A Si_Al-Zr_Al pair in AlN (lowest formation energy configuration for each q) was studied in r2SCAN (remark: the pair may not be bound; not checked against measurements), where its (2+/+) level relative to the valence band maximum equals 3.38 eV, its pressure coefficient of ε(+2/+1) − EV equals 3 meV/GPa and its d[EC − ε(+2/+1)]/dP equals 39 meV/GPa.
Within HSE06 on r2SCAN geometries, an O atom (bonded to 2 In and 1 Ga; 2.60 Å from the defect) at an O vacancy with one H 3.0 Å away (charge +1; as H on metal; the missing O was bonded to 2 In and 2 Ga; the metals nearest to the vacant site are In at 2.2 Å, Ga at 2.4 Å, Ga at 2.4 Å, In at 2.8 Å and Ga at 3.4 Å) in a-InGaO (In:Ga = 1:1) (remark: such values missed their lab check; a learned potential made the glass) is found to have a ¹⁷O C_Q of 5.92 MHz.
A Ca_Al-Y_Al pair in alpha-Al2O3 (R-3c, rhombohedral) (charge 0, spin 1/2, about C1 symmetry, nucleus: O with 3 Al at 1.87 to 1.98 Å and 1 Ca at 2.47 Å, with the most spin) was studied in r2SCAN on HSE06 geometries (remark: in a test radical the isotropic part was over 25% off the all-electron value), where its ¹⁷O A_iso equals -76.0 MHz and its ¹⁷O anisotropic hfi parameter (A∥ − a)/2 equals -87.5 MHz.
An Al_B-B_N pair in h-BN (P63/mmc, hexagonal) (at the measured lattice, charge -2, atom: Al with 2 N at 1.77 Å and 1 B at 1.88 Å, part of the defect) was studied in HSE06 ΔSCF on r2SCAN geometries (remark: such values missed their lab check, which had only other elements), where its Al 2p XPS chemical shift vs. Al on the B site (q = 0) equals -2.54 eV.
O at a vacancy of Pd near Pd on Al's site in Al3Pd2 (P-3m1, trigonal) (replacing one 1a Al atom) was studied in r2SCAN (remark: probably only metastable against splitting into two defects), where its Ω_rel (supercell size: 180 sites) equals -2.1 Å3, its separation between the defect atom and its nearest Al neighbour equals 1.80 Å and its net atomic charge of the O defect atom from Bader analysis equals -1.81 e.
Mo_Zn in ordered Mg0.25Zn0.75Se (P-43m, cubic) (alloy with ordered site occupancies) was studied in r2SCAN with HSE06 band edges (remark: such peaks were too low in GaN), where its PL band maximum ħω_max for radiative capture of a CBM electron in charge state +2 equals 1.28 eV.
An O atom (bonded to 2 In and 1 Ga; 3.07 Å from the defect) at interstitial H (charge -1; as H on metal; nearest metals In at 1.9 Å, In at 2.0 Å, Ga at 2.7 Å, In at 3.2 Å and In at 3.2 Å) in a-InGaO (In:Ga = 3:1) was studied in r2SCAN (remark: such values missed their lab check; a learned potential made the glass; usually not the lowest form at this charge; includes a lasting rearrangement of the glass), where its ¹⁷O C_Q equals 5.86 MHz and its ηQ equals 0.56.
Within r2SCAN, interstitial F in ZrC (Fm-3m) (most stable site, F takes a site of C and pushes that atom out, F next to 6 Zr and 1 C, host C displaced off the lattice sites) is found to have a F Bader charge of -0.89 e and a V_Bader(F) of 10.6 Å3.
Interstitial N in HfZrO4 (Pc) (net spin 0 μB at charge +5 and 1 μB at charge +4, in a metastable form at charge +4) was studied in HSE06 + one-dimensional multiphonon theory (remark: one charge is never the lowest (negative U); an unsure charge correction; the carrier changes its orbital on the way; one vibration describes it poorly; a lower structure may be missing; from an extrapolated curve; other routes probably dominate; near or past the s-wave limit, so it only shows fast capture; such values missed their lab check badly, and real capture can be far faster), where its electron-capture cross section of the +5 charge state at 300 K, direct multiphonon process equals 3.6e-14 cm², its electron-capture cross section of the +5 charge state at 150 K, direct multiphonon process equals 8e-14 cm², its electron-capture cross section of the +5 charge state at 450 K, direct multiphonon process equals 2.1e-14 cm², its Cn (300 K, direct multiphonon capture, defect charge q = +5 before capture) equals 3.1e-07 cm³/s and its Eσ for electron capture near 300 K, initial charge state q = +5 equals -0.03 eV.
the gas-phase dissociative electron attachment e⁻ + SiI(NMe2)2 → Si(NMe2)2 + I⁻ was studied in CCSD(T)//ωB97X-D3(BJ) (remark: not checked against measurements), where its thermochemical threshold at 0 K equals -1.55 eV.
The reaction N-H* + InMe3 → N-InMe2* + CH4 (first ligand exchange) on GaN(10-10) passivated with one NH2 group per top-layer Ga and one H atom per top-layer N (simulation cell of area 0.99 nm²) was studied in r2SCAN+rVV10 (remark: charges from the smooth valence density), where its QTAIM charge on the reacting H atom at the transition state equals 0.41 e, its QTAIM charge on the reacting In atom at the transition state equals 1.40 e and its QTAIM charge on the reacting C atom at the transition state equals -0.37 e.
Within HSE06, an In_Hf-Lu_Hf pair in m-HfO2 (charge -1, spin 1/2, about C1 symmetry, nucleus: O with 1 Hf at 2.10 Å, 1 Lu at 2.23 Å and 1 In at 2.28 Å, with the most spin) (remark: this charge is never the stable one) is found to have a Np↑ − Np↓ in the atom's PAW sphere of 0.667 electrons.
Within harmonic transition-state theory on rev-vdW-DF2, acac(ads) + N2H4(ads) → Hacac(ads) + NH2NH(ads) on Rh(100) (Hacac: acetylacetone (enol), acac: acetylacetonate) (remark: this method missed its lab check on barriers; a lower minimum lies just before the saddle) is found to have a base-10 logarithm of the per-site forward rate constant in s⁻¹ at 200 °C and unit coverages of 8.9, a base-10 logarithm of the per-site forward rate constant in s⁻¹ at 300 °C and unit coverages of 9.4 and a base-10 logarithm of the per-site forward rate constant in s⁻¹ at 400 °C and unit coverages of 9.8.
Cl_i in a melt-quenched a-InGaZnO4 model, dT/dt = -3 K/ps during the quench was studied in HISS (remark: a learned potential made the glass; not checked against measurements; a lower hop is often missed; one hop doesn't show how mobile it is), where its σ over sites of the minimum single-hop migration barrier, Cl at q = -1 equals 0.50 eV.
Within PBEsol ΔSCF on r2SCAN+rVV10 geometries, a Cl atom (bonded to Ge, and to Ir of the surface) of intact adsorbed GeCl4 on Ir(111) with a quarter monolayer of O adsorbed at fcc hollows in a (2×2) pattern (θ = 0.98 nm⁻²) (remark: not checked against measurements; at best metastable, as a reacted form is lower) is found to have a Cl 2p3/2 BE shift (after adding the work function of the surface without adsorbates, reference: Cl attached to Ge in GeCl4 vapor) of -2.43 eV.
Within r2SCAN, an excess chlorine atom in a-Ti35Al15N50 (mean of the supercells, without zero-point correction) (remark: not checked against measurements; the glass itself settled at a saddle, which makes this unsure; a cell of the glass isn't fully settled; the settled glass's own saddles weren't calculated, which makes the barrier unsure; one hop may have a higher saddle; an unconverged hop may be higher; leaves out a cell with no converged saddle; for H in metallic glasses such barriers are mostly above the measured ones; a learned potential made the glass) is found to have a permeation activation energy EP per atom with respect to Cl2 gas of 1.89 eV.
A W atom (bonded to 1 H at 1.79 Å, 1 O at 2.27 Å and 7 W at 2.64 to 3.28 Å; bonded to the added H; in the electrode's outer plane that the polarization points towards) at interstitial H (1.4 Å outside the electrode's outer plane that the polarization points towards) in a stack of orthorhombic Hf0.5Zr0.5O2 capacitor with W(001) electrodes was studied in r2SCAN ΔSCF (remark: atoms' shifts narrowly missed their lab check; one small model of the interface), where its W 4f core-level shift (CLS) referenced to the same atom in the defect-free cell equals 0.13 eV.
polar orthorhombic (Pca21) Hf0.5Zr0.5O2 with Ca on 6.25% of the cation sites and Ta on 12.5% of the cation sites (stress-free, one quasi-random Hf13Zr13Ta4Ca2O64 cell) was studied in r2SCAN+rVV10, where its mean Born dynamical charge of Ta equals 6.20 e, its mean Born dynamical charge of Hf equals 5.28 e, its mean Born dynamical charge of Zr equals 5.34 e, its mean Born dynamical charge of Ca equals 2.58 e and its mean Born dynamical charge of O equals -2.62 e.
Within r2SCAN with half a core hole, a hydroxyl's O at interstitial H (charge +1) in amorphous In-Ga-Zn oxide (In:Ga:Zn = 1:3:2) (remark: such values missed their lab check; a learned potential made the glass; some sites include a lasting rearrangement of the glass) is found to have an average O K-edge XAS onset for the 3 atoms with 1 Ga and 2 Zn nearest neighbors (σ_abs = 0.25 Mb, 1 eV broadening, calibrated against the measured peak of ZnO) of 534.30 eV, an average O K-edge XAS onset for the 6 atoms with 1 In and 1 Ga nearest neighbors (σ_abs = 0.25 Mb, 1 eV broadening, calibrated against the measured peak of ZnO) of 533.64 eV, a ⟨E_onset⟩ of the O K edge (mean of 4 sites coordinated to 1 In + 1 Ga + 1 Zn, σ_abs = 0.25 Mb, broadening 1 eV, aligned to exp. ZnO peak) of 533.78 eV, an average O K-edge XAS onset for the 3 atoms with 1 In and 1 Zn nearest neighbors (σ_abs = 0.25 Mb, 1 eV broadening, calibrated against the measured peak of ZnO) of 533.52 eV, an average O K-edge XAS onset for the 5 atoms with 1 In and 2 Zn nearest neighbors (σ_abs = 0.25 Mb, 1 eV broadening, calibrated against the measured peak of ZnO) of 533.48 eV and an O K-edge XAS centroid (528–548 eV, 1 eV broadening, calibrated to the measured ZnO peak, averaged over 35 sites) of 540.18 eV.
Mn_Zr in monoclinic ZrO2 (charge -1, spin 2, about C1 symmetry, nucleus: Mn with 6 O at 1.89 to 2.28 Å, part of the defect and with the most spin) was studied in PBEsol on HSE06 geometries, where its net spin within the atom's Voronoi cell equals 3.671 electrons.
Within HSE06 on r2SCAN+rVV10 geometries, cation–anion co-doped tetragonal Hf0.5Zr0.5O2 (P42/nmc) with Gd on 12.5% of cation sites and F on 6.25% of anion sites (σ = 0, single SQS configuration, Hf14Zr14Gd4O60F4) (remark: the same calculation in r2SCAN+rVV10 missed its lab check) is found to have a relative energy (polar Pca2_1 phase = 0) of 31.8 meV per formula unit.
the reaction SiIOC(CH3)(CHC(CH3)(O))* → SiOC(CH3)(CHC(CH3)(O))* + I* on Sc/Si-terminated ScSi(010) (axes c < a < b) was studied in harmonic transition-state theory on rev-vdW-DF2 (remark: this method missed its lab check on barriers), where its log10 of the forward rate constant in s⁻¹ at 200 °C equals 11.8, its log10 of the forward rate constant in s⁻¹ at 300 °C equals 11.9, its log10 of the forward rate constant in s⁻¹ at 400 °C equals 11.9 and its log₁₀(k_−1/s⁻¹), reverse step, per site with θ = 1 for each reacting adsorbate, T = 300 °C equals 3.8.
An In atom (bonded to 5 O at 2.09 to 2.18 Å) in amorphous In-Ga-Zn-O (In:Ga:Zn = 5:1:3) (quenched, defect-free, sample ID 5) was studied in HSE06 on r2SCAN geometries (remark: such values missed their lab check, which had only other elements; a learned potential made the glass), where its ¹¹⁵In quadrupolar coupling constant C_Q equals 253 MHz.
A v_Ga-H_i pair in monoclinic Ga2O3 (Ga site, CN = 4 (O), d_avg = 1.84 Å, M = 1 μB (q = -1), 0 μB (q = -2), metastable at q = -2) was studied in HSE06 (remark: the host also self-traps holes; from an extrapolated curve; such barriers missed their lab check, and real ones can be far lower), where its classical barrier for hole capture at charge state -2 (configuration-coordinate diagram) equals 0.24 eV.